an unsupported 8-cation-layer Hf0.5Zr0.5O2 (100) slab cleaved from the tetragonal P42/nmc phase (1 HF adsorbed on each side of the slab per 37 Å² cell, Hf and Zr on alternating planes, indexed to a 3.6 × 3.6 × 5.2 Å bulk cell) was studied in r²SCAN+rVV10 (remark: not checked against measurements; it may have no barrier to the lower form; only metastable), where its mean bond length of F bound to 1 cation (at the surface) equals 1.94 Å, its mean Bader charge of F bound to 1 cation (at the surface) equals -0.72 e, its mean bond length of O bound to 3 cations (at the surface) equals 2.10 Å, its mean Bader charge of O bound to 3 cations (at the surface) equals -1.30 e, its mean bond length of OH bound to 2 cations (at the surface) equals 2.23 Å and its mean Bader charge of OH bound to 2 cations (at the surface) equals -0.70 e. a free-standing (100) film of 6 cation layers cut from body-centred tetragonal (P42/mnm) ZnO (2×1 slab supercell, top and bottom each binding 2 HF per 36 Å² cell, (hkl) in the 5.5 × 5.5 × 3.3 Å setting) was studied in r²SCAN+rVV10 (remark: not checked against measurements), where its mean bond length of F bound to 1 cation (at the surface) equals 1.86 Å, its mean Bader charge of F bound to 1 cation (at the surface) equals -0.76 e, its mean bond length of F bound to 3 cations (at the surface) equals 2.05 Å, its mean Bader charge of F bound to 3 cations (at the surface) equals -0.78 e, its mean bond length of O bound to 3 cations (at the surface) equals 1.89 Å and its mean Bader charge of O bound to 3 cations (at the surface) equals -1.23 e. Within r²SCAN+rVV10, a free-standing (101) film of 6 cation layers cut from rutile (P42/mnm) GeO2 (2×1 cell, with 1 × (O replaced by 2 F) on each face per 46 Å² cell) (remark: not checked against measurements) is found to have a mean bond length of F bound to 1 cation (at the surface) of 1.73 Å, a mean Bader charge of F bound to 1 cation (at the surface) of -0.69 e, a mean bond length of O bound to 2 cations (at the surface) of 1.79 Å, a mean Bader charge of O bound to 2 cations (at the surface) of -1.20 e, a mean bond length of O bound to 3 cations (at the surface) of 1.90 Å and a mean Bader charge of O bound to 3 cations (at the surface) of -1.28 e. an unsupported (100) nanosheet of 6 cation layers taken from the Pbcn polymorph of TiO2 (isostructural with α-PbO2) (1 adsorbed HF per face per 27 Å² surface unit cell, indices based on a 4.5 × 5.5 × 4.9 Å unit cell) was studied in r²SCAN+rVV10 (remark: not checked against measurements), where its mean bond length of F bound to 1 cation (at the surface) equals 1.81 Å, its mean Bader charge of F bound to 1 cation (at the surface) equals -0.67 e, its mean bond length of O bound to 2 cations (at the surface) equals 1.82 Å, its mean Bader charge of O bound to 2 cations (at the surface) equals -1.00 e, its mean bond length of O bound to 3 cations (at the surface) equals 1.97 Å and its mean Bader charge of O bound to 3 cations (at the surface) equals -1.17 e.